Compound; Space group; System; Method; Remark; Surface energy σ [J/m^2]
Lu6Al2C; P4/mmm; (100) surface; r2SCAN+rVV10; -; 1.43
B₂Mo₂Rh (010) surface; Pnnm; -; DFT-r2SCAN; -; 2.81
GaK₃S₃ (10-2) surface; P2₁/c; -; DFT-r2SCAN; -; 0.30
PPtSc (10-11) surface; P-6m2; -; DFT-r2SCAN; -; 1.18
InLa₂O₂ (001) surface; I4/mmm; -; DFT-PBEsol; -; 0.75
CuIn₄Li₃Mg₈S₁₆ (010) surface; Cm; -; DFT-r2SCAN; -; 0.59
CrGa2; P4/mmm; (111) surface; DFT-r2SCAN; -; 1.16
CoO₆Sr₄ (01-11) surface; R-3c; no spin; r2SCAN+rVV10; -; 1.43
Cu₃Se₄Ti (100) surface; P-43m; -; DFT-r2SCAN; -; 0.47
Ba₃GaO₅ (100) surface; I4/mcm; -; DFT-r2SCAN; -; 0.55
Be₂P₄PbSn (114) surface; I-4; -; DFT-r2SCAN; -; 0.77
F₆MgPb (0001) surface; R-3; -; r2SCAN+rVV10; -; 0.65
LaPd2Al3; P6/mmm; (10-10) surface; DFT-r2SCAN; -; 1.31
NdFeO3; Pnma; (120) surface; DFT-r2SCAN; -; 1.38
GeSb₃₁Si₁₆Zn₁₆ (310) surface; C2; -; DFT-r2SCAN; -; 0.68
Cu₂NiO₆Te (110) surface; I2₁2₁2₁; -; r2SCAN+U; -; 0.96
Ti4Nb3Mo2; P-1; (012) surface; DFT-r2SCAN; -; 2.38
Hf₂NZr₆ (10-11) surface; P-3m1; -; DFT-r2SCAN; -; 2.01
Al₃NiTi₂ (103) surface; P4/mmm; no spin; DFT-r2SCAN; -; 1.89
Fe₂Mg₂O₂₄P₅Ti₂V (1-21) surface; P1; -; r2SCAN+U; -; 0.65
As₂CaTi (10-14) surface; R-3m; -; DFT-r2SCAN; -; 0.56
MnO₃Zn (10-14) surface; R3c; -; DFT-r2SCAN; may be polar; 1.46
MAX-phase GaNV₂ (10-10) surface; -; -; DFT-r2SCAN; -; 1.56
Se₃Sr (101) surface; P-42₁m; -; DFT-r2SCAN; -; 0.34
Ca₂GeS₄ (121) surface; Pnma; -; DFT-r2SCAN; -; 0.56
MoCoB2; Pnma; (102) surface, no spin; DFT-r2SCAN; -; 3.01
Au₂Hf (001) surface; I4/mmm; -; DFT-PBEsol; -; 1.84
BiInO₃ (001) surface; Pna2₁; -; DFT-r2SCAN; may be polar; 0.89
Cu₃Li₂Zn (0001) surface; R-3m; -; DFT-r2SCAN; -; 1.09
NaLaPdO3; C2/m; (001) surface; DFT-r2SCAN; -; 0.45
K₂Se₄SnZn (301) surface; I-42m; -; DFT-r2SCAN; may be polar; 0.35
Nb4ZnSi; P4/mcc; (111) surface; DFT-r2SCAN; -; 2.48